{"formula": "Mn₃Li₈Si₄O₁₅", "sg": "No. 8", "xc": "HSE06", "remark": "the magnetic order is undecided", "maximum magnetic moment on an individual atom [μB]": 3.90, "magnetization [T]": 0.18, "energy gain of the FM state over the most stable alternative spin configuration [meV per magnetic atom]": -182}
{"formula": "Cu₃Pd₄Ti", "sg": "No. 229", "xc": "r²SCAN", "maximum magnetic moment on an individual atom [μB]": 0.42, "magnetization [T]": 0.07, "unsigned degree of spin polarisation at EF [%]": 49, "energy gain of the FM state over the most stable alternative spin configuration [meV per magnetic atom]": 15}